Simulation summary

According to PBEsol, Sn4ZnNa2Ge (space group Cc) (temperature: 300) has a largest principal value of the PBEsol BTE lattice thermal conductivity tensor at 300 K of 0.82 W/mK, an orientation-averaged κph at 300 K with all elements monoisotopic, from PBEsol Boltzmann transport of 0.78 W/mK, a four-phonon scattering fraction for heat-carrying phonons at 300 K (BTE, PBEsol) of 18.0 %, a mean free path at which the normalised cumulative κph reaches 0.5 at 300 K in PBEsol BTE calculations of 29.7 nm, a PBEsol lattice thermal conductivity κa at T = 300 K from the Peierls–Boltzmann equation of 0.82 W/mK and a lattice thermal conductivity along the b axis at 300 K from the Boltzmann transport equation with PBEsol of 0.80 W/mK.